First-principles data

Within transition-state theory on HSE06-D3(BJ)//r2SCAN+rVV10, the reaction MoF6 → MoF5* + F* on 2×1-reconstructed Ge(100) with both atoms of each dimer terminated by one H apiece (1.28 nm² cell, gas at 10 Pa) (remark: r2SCAN+rVV10 missed its lab check on sticking probabilities; a structure isn't fully relaxed; an electron probably moves on adsorption; its electronic state is in doubt; the product can fall back, so it assumes a further step that takes 1 s; with estimated vibrations) is found to have a base-10 logarithm of the per-site net rate in s⁻¹ at 150 °C, assuming no competing reactions of -14.7, a base-10 logarithm of the per-site net rate in s⁻¹ at 250 °C, assuming no competing reactions of -14.3, a base-10 logarithm of the per-site net rate in s⁻¹ at 350 °C, assuming no competing reactions of -13.9 and a base-10 logarithm of the per-site net rate in s⁻¹ at 450 °C, assuming no competing reactions of -13.7.
The reaction O-H* + TiCl4 → O-TiCl3* + HCl at a full inhibitor layer of acetylacetone (enol) (bound by Hacac + OH* → C5H7O2* + H2O; 2.0 per nm²) on a-TiO2 slab with 4.1 surface OH per nm² (1.46 nm² cell, gas at 10 Pa) was studied in transition-state theory on optB88-vdW//r2SCAN+rVV10 (remark: not checked against measurements; from a constrained structure, not a true saddle; one patch of a glass that a learned potential made; the products lie above the transition state; with estimated vibrations), where its base-10 logarithm of the per-site net rate in s⁻¹ at 150 °C, assuming no competing reactions equals 4.3, its base-10 logarithm of the per-site net rate in s⁻¹ at 250 °C, assuming no competing reactions equals 4.2 and its base-10 logarithm of the per-site net rate in s⁻¹ at 350 °C, assuming no competing reactions equals 4.2.
Within transition-state theory on HSE06-D3(BJ)//r2SCAN+rVV10, the reaction MoOCl4 → MoOCl4* (in which the surface's O-H bond parts) on amorphous HfO2 with 6.7 OH per nm² (1.19 nm² cell, gas at 10 Pa) (remark: r2SCAN+rVV10 missed its lab check on sticking probabilities; a structure isn't fully relaxed; includes a rearrangement of the surface; its electronic state is in doubt; one patch of a glass that a learned potential made; other bonds change too; with estimated vibrations) is found to have a base-10 logarithm of the per-site net rate in s⁻¹ at 150 °C, assuming no competing reactions of -11.6, a base-10 logarithm of the per-site net rate in s⁻¹ at 250 °C, assuming no competing reactions of -7.1, a base-10 logarithm of the per-site net rate in s⁻¹ at 350 °C, assuming no competing reactions of -4.0 and a base-10 logarithm of the per-site net rate in s⁻¹ at 450 °C, assuming no competing reactions of -1.8.
The reaction [C8H17O3P]H* + Hf(NMe2)4 → [C8H17O3P]Hf(NMe2)3* + HNMe2 (Hf(NMe2)4 = tetrakis(dimethylamido)hafnium) at a full inhibitor layer of octylphosphonic acid (bound by OctPO3H2 + NH2* → PC8H18O3* + NH3; 4.3 per nm²), less one molecule per cell, on a-Si3N4 with 4.3 NH2/nm² and 4.3 NH/nm² (1.16 nm² cell, gas at 10 Pa) was studied in transition-state theory on rev-vdW-DF2//r2SCAN+rVV10 (remark: not checked against measurements; from a constrained structure, not a true saddle; its edge-sharing tetrahedra may be unusually reactive; one patch of a glass that a learned potential made; the reference layer relaxed to a lower form; the slab has a lower form; with estimated vibrations), where its base-10 logarithm of the per-site net rate in s⁻¹ at 150 °C, assuming no competing reactions equals -16.2, its base-10 logarithm of the per-site net rate in s⁻¹ at 250 °C, assuming no competing reactions equals -14.4 and its base-10 logarithm of the per-site net rate in s⁻¹ at 350 °C, assuming no competing reactions equals -13.2.
The reaction Hf(NMe2)4 → C8H23HfN4* + H* (by C-H scission; Hf(NMe2)4 = tetrakis(dimethylamido)hafnium) at a full inhibitor layer of pinacolborane (bound by HBpin → BC6H12O2* + ½ H2; 2.7 per nm²) on W (110), bare (1.48 nm² cell, gas at 10 Pa) was studied in transition-state theory on r2SCAN+rVV10 (remark: not checked against measurements; a product has no bond to the surface, and might desorb; assumes that the H is carried off; with estimated vibrations), where its base-10 logarithm of the per-site net rate in s⁻¹ at 150 °C, assuming no competing reactions equals -23.8, its base-10 logarithm of the per-site net rate in s⁻¹ at 250 °C, assuming no competing reactions equals -20.5 and its base-10 logarithm of the per-site net rate in s⁻¹ at 350 °C, assuming no competing reactions equals -18.3.
The reaction O-H* + MoO2Cl2 → O-MoO2Cl* + HCl at a full inhibitor layer of trimethoxy(phenyl)silane (bound by SiPh(OMe)3 + H* → SiC8H11O2* + CH4O; 1.8 per nm²) on a-Al2O3 slab with 7.2 surface OH per nm² (1.11 nm² cell, gas at 10 Pa) was studied in transition-state theory on rev-vdW-DF2//r2SCAN+rVV10 (remark: not checked against measurements; one patch of a glass that a learned potential made; the slab has a lower form; with estimated vibrations), where its base-10 logarithm of the per-site net rate in s⁻¹ at 250 °C, assuming no competing reactions equals -4.6, its base-10 logarithm of the per-site net rate in s⁻¹ at 400 °C, assuming no competing reactions equals -3.9 and its base-10 logarithm of the per-site net rate in s⁻¹ at 550 °C, assuming no competing reactions equals -3.4.
Within transition-state theory on ωB97M-V//r2SCAN+rVV10, the reaction Mo(PhEt)2 → Mo(PhEt)* + PhEt (Mo(PhEt)2 = bis(ethylbenzene)molybdenum) on SiOCH model surface of methylated a-SiO2 (2.8 Si-CH3/nm², 1.4 OH/nm²) (1.45 nm² cell, gas at 10 Pa) (remark: r2SCAN+rVV10 missed its lab check on sticking probabilities; a higher saddle may lie on the way; a lower path may exist; an approximate top, which may be no true saddle; one patch of a glass that a learned potential made; the saddle covers only part of the step; the saddle may be that of another motion; the slab may have a lower form) is found to have a base-10 logarithm of the per-site net rate in s⁻¹ at 150 °C, assuming no competing reactions of -21.2, a base-10 logarithm of the per-site net rate in s⁻¹ at 250 °C, assuming no competing reactions of -16.4, a base-10 logarithm of the per-site net rate in s⁻¹ at 350 °C, assuming no competing reactions of -13.3 and a base-10 logarithm of the per-site net rate in s⁻¹ at 450 °C, assuming no competing reactions of -11.3.
The reaction Ru(EtCp)2 → C14H17Ru* + H* (by C-H scission, and then H2O leaves to the gas; Ru(EtCp)2 = bis(ethylcyclopentadienyl)ruthenium) at a full inhibitor layer of (dimethylamino)trimethylsilane (bound by SiMe3(NMe2) + H* → SiC3H9* + C2H7N; 2.8 per nm²), less one molecule per cell, on wurtzite CoO(0001) with 5.7 bridging OH per nm² (a model of cobalt's native oxide) (1.40 nm² cell, gas at 10 Pa) was studied in transition-state theory on optB88-vdW//r2SCAN+rVV10 (remark: not checked against measurements; this method nearly closes the oxide's gap; with estimated vibrations), where its base-10 logarithm of the per-site net rate in s⁻¹ at 150 °C, assuming no competing reactions equals 1.8, its base-10 logarithm of the per-site net rate in s⁻¹ at 250 °C, assuming no competing reactions equals 1.3 and its base-10 logarithm of the per-site net rate in s⁻¹ at 350 °C, assuming no competing reactions equals 0.8.